Computed values

Q: What does PET-MAD-S 1.6 (machine-learned potential) give for Al<sub>2</sub>B<sub>2</sub>P<sub>3</sub>Sb in R3m?
A: The C<sub>44</sub> is 51.82 GPa, the Hill-averaged Poisson ratio is 0.232, the theoretical Vickers hardness (H<sub>v</sub>, empirical model) is 9.598 GPa, the longitudinal sound speed in the polycrystalline material is 7.317 km/s, the S-wave velocity of the polycrystalline material is 4.320 km/s and the Debye temperature from elastic wave velocities is 546.9 K.

Task: estimate the PET-OMat-S (machine-learned potential) result for Mn<sub>2</sub>Rh<sub>3</sub>P in P-3m1.
Answer: C<sub>44</sub> 33.08 GPa, Hill-averaged Poisson ratio 0.430, longitudinal sound speed in the polycrystalline material 4.653 km/s, S-wave velocity of the polycrystalline material 1.625 km/s and Debye temperature from elastic wave velocities 230.2 K

Task: estimate the SevenNet-l3i5 (machine-learned potential) result for Cr<sub>3</sub>Pt<sub>4</sub>Cu in P4/mmm (remark: not the ground state).
Answer: C<sub>44</sub> 98.73 GPa, Hill-averaged Poisson ratio 0.291, longitudinal sound speed in the polycrystalline material 4.203 km/s, S-wave velocity of the polycrystalline material 2.281 km/s and Debye temperature from elastic wave velocities 315.7 K

Q: What does MACE-MPA-0 (machine-learned potential) give for Mn2Co3Ge in P-3m1?
A: The C<sub>44</sub> is 81.87 GPa, the Hill-averaged Poisson ratio is 0.281, the longitudinal sound speed in the polycrystalline material is 6.142 km/s, the S-wave velocity of the polycrystalline material is 3.387 km/s and the Debye temperature from elastic wave velocities is 493.1 K.

Task: estimate the GFN1-xTB (tight binding) result for GeSi<sub>5</sub> in R32.
Answer: C<sub>44</sub> 33.75 GPa, Hill-averaged Poisson ratio 0.276, theoretical Vickers hardness (H<sub>v</sub>, empirical model) 6.513 GPa, longitudinal sound speed in the polycrystalline material 7.274 km/s, S-wave velocity of the polycrystalline material 4.046 km/s and Debye temperature from elastic wave velocities 476.1 K

Task: estimate the DFT-r2SCAN result for La<sub>6</sub>Co<sub>2</sub>Mn in P-31m.
Answer: C<sub>44</sub> 5.03 GPa, Hill-averaged Poisson ratio 0.384, longitudinal sound speed in the polycrystalline material 2.352 km/s, S-wave velocity of the polycrystalline material 1.020 km/s and Debye temperature from elastic wave velocities 109.8 K

Task: estimate the DFT-PBEsol result for NaBaAgHfS<sub>4</sub> in I-4.
Answer: C<sub>44</sub> 8.40 GPa, Voigt–Reuss–Hill shear modulus 12.26 GPa, E<sub>Hill</sub> 33.71 GPa, Hill-averaged Poisson ratio 0.375, longitudinal sound speed in the polycrystalline material 3.570 km/s and S-wave velocity of the polycrystalline material 1.597 km/s

Task: estimate the GFN1-xTB (tight binding) result for GaAl<sub>4</sub>BAs<sub>6</sub> in P3m1.
Answer: C<sub>44</sub> 25.13 GPa, Hill-averaged Poisson ratio 0.327, theoretical Vickers hardness (H<sub>v</sub>, empirical model) 4.409 GPa, longitudinal sound speed in the polycrystalline material 5.152 km/s, S-wave velocity of the polycrystalline material 2.612 km/s and Debye temperature from elastic wave velocities 317.8 K

Q: What does PET-MAD-S 1.6 (machine-learned potential) give for ScHfSn in P4/nmm?
A: The C<sub>44</sub> is 47.14 GPa, the Hill-averaged Poisson ratio is 0.247, the longitudinal sound speed in the polycrystalline material is 4.167 km/s, the S-wave velocity of the polycrystalline material is 2.415 km/s and the Debye temperature from elastic wave velocities is 278.8 K.

Q: What does PET-MAD-S 1.6 (machine-learned potential) give for BaPdAs in P-6m2?
A: The C<sub>44</sub> is 25.82 GPa, the Hill-averaged Poisson ratio is 0.326, the longitudinal sound speed in the polycrystalline material is 3.779 km/s, the S-wave velocity of the polycrystalline material is 1.921 km/s and the Debye temperature from elastic wave velocities is 215.9 K.

Task: estimate the MACE-MPA-0 (machine-learned potential) result for AgPtAu6 in I4/mmm (on the lattice of MgPtAu6).
Answer: C<sub>44</sub> 33.62 GPa, Hill-averaged Poisson ratio 0.410, longitudinal sound speed in the polycrystalline material 3.197 km/s, S-wave velocity of the polycrystalline material 1.246 km/s and Debye temperature from elastic wave velocities 161.7 K

Task: estimate the PET-OMat-S (machine-learned potential) result for CsScMnBr<sub>6</sub> in P312.
Answer: C<sub>44</sub> 4.43 GPa, Hill-averaged Poisson ratio 0.313, longitudinal sound speed in the polycrystalline material 2.417 km/s, S-wave velocity of the polycrystalline material 1.261 km/s and Debye temperature from elastic wave velocities 124.1 K